According to r²SCAN+U, Ag2VF6 [P21/c] has a magnetisation μ_0M of 0.095 T. At the r²SCAN+U shifted to the HSE06 gap level, FrU(PO4)2 [#164] shows a real part of the refractive index at 589 nm with the electric field perpendicular to c of 1.69 and a refractive index along the c axis at 589 nm of 1.71.